Calculated properties

Within HSE06 (partly with r²SCAN force constants) + T-matrix and Boltzmann transport, zirconium incorporated on the silicon sublattice (Zr_Si) in 4H-silicon carbide (4H, Si(k) site, neutral charge state, defect concentration 1×10²⁰ cm⁻³, directionally averaged) (remark: the same calculation in r2SCAN missed its lab check; from a small supercell, whose images affect the defect strongly) is found to have a relative lowering of the 300 K lattice thermal conductivity of 63 % and a defect contribution to the thermal resistivity at 300 K of 3.7 m K/kW.